Calculated properties

α-cristobalite SiO2(101) with 4.9 single silanols per nm², band of the antisymmetric Hf-N stretch of N bonded to two C and Hf (mixed with the rock of CH3 bonded to N; symmetric N-C stretch of CH3 bonded to N; one mode per cell) at the reacting site after the step O-H* + HfCp(NMe2)3 → O-Hf(NMe2)3* + CpH, 1.6 nm² cell / rev-vdW-DF2 (remark: not checked against measurements; the product may have lower forms) / IR band intensity per simulation cell (electric field along the surface normal) 0.9 km/mol
H-terminated Si(100)-(2×1) (one H per dimer atom), band of the rock of CH3 bonded to N (the 2nd highest in wavenumber of 3 such; one mode per cell) at the reacting site after the step Si-H* + Mo(NtBu)2(NMe2)2 → Si-Mo(NtBu)2(NMe2)* + HNMe2, 1.2 nm² cell / rev-vdW-DF2 (remark: not checked against measurements; the product may have lower forms) / IR band intensity per simulation cell (electric field along the surface normal) 0.2 km/mol